Computed values

According to rev-vdW-DF2//r2SCAN+rVV10, the reaction In(Me2amd)2* + H(Me2amd)(g) → In(Me2amd)3* + H* (on O) (Me2amd = N,N'-dimethylacetamidinate) at a top In atom (originally bonded to 5 O) on clean In2O3(111) surface of the bixbyite phase (1.78 nm^2 surface supercell) (remark: not checked against measurements; a state may be metastable) has an energy change on ligand uptake of -1.02 eV.

At the RPBE//r2SCAN+rVV10 level, the reaction Hf(CH3)2* + F* + CH4(g) → Hf(CH3)3* + HF(g) at a top Hf atom (originally bonded to 6 F) on (100) facet of HfF4 (1.52 nm^2 surface supercell) (remark: not checked against measurements) shows an energy change on ligand uptake of 3.35 eV.

At the RPBE//r2SCAN+rVV10 level, the reaction Hf(acac)3* + Hacac(g) → Hf(acac)4* + H* (on O) at a top Hf atom (originally bonded to 5 O) on clean amorphous HfO2 surface (1.19 nm^2 surface supercell) (remark: not checked against measurements; a state may be metastable; crowded by its periodic images; one patch of a glass that a learned potential made) shows an energy change on ligand uptake of 0.44 eV.

According to ωB97M-V//r2SCAN+rVV10, the reaction AlH* + F* + H2(g) → AlH2* + HF(g) at a top Al atom (originally bonded to 4 F and 2 O) on AlOF in amorphous form (rebuilt surface structure, A_cell = 1.39 nm²) (remark: not checked against measurements; a state may be metastable; one site of one small amorphous model) has an energy change on ligand uptake of 2.15 eV.